Calculations on Rh2AgCu3 [Pm] with PBEsol yield an atomic volume of 13.1 A^3/atom.
Calculations on ordered YSc0.5In0.5N2 [P2/m] with PBEsol yield a theoretical electronic band gap of 0.71 eV.